First-principles data

Crystal  Symmetry  Case  Theory  Remark  Result
ruthenium nickel silicide (RuNi3Si4)  R3, rhombohedral  silicon-site germanium (next to 6 Ni, 1 Ru and 6 Si), 1-in-16 replacement  r²SCAN+SOC  doubtful: it includes the strain energy of another functional's geometry  substitution energy 0.7 eV
As4 Ga7 P3  R3, rhombohedral  arsenic-site tellurium (site 2 of 2), 1-in-8 replacement  DFT-LDA  doubtful: it includes the strain energy of another functional's geometry  substitution energy 1.1 eV
indium gallium phosphide (In3GaP4)  P-4m2, tetragonal  gallium-site lead, 1-in-4 replacement  r2SCAN meta-GGA  -  substitution energy 1.7 eV
intermetallic BaPb3  R-3m, rhombohedral  -  DFT (PBEsol)  -  density of states within about 0.4 eV of the Fermi level 0.490 states/eV per atom